Calculated properties

Task: estimate the PBEsol+D3 result for a neutral Mg vacancy in Rb2MgCl2Br2 [I4/mmm] (35-atom cell).
Answer: calculated largest gap near EF 4.528 eV and calculated HOMO-LUMO gap 0.000 eV